{"formula": "MnNi5Pt4(110) surface", "sg": "P4/m", "case": "8.4 Å thick", "xc": "DFT (PBEsol)", "remark": "doubtful", "near-E_F spin polarization [%]": -26.79}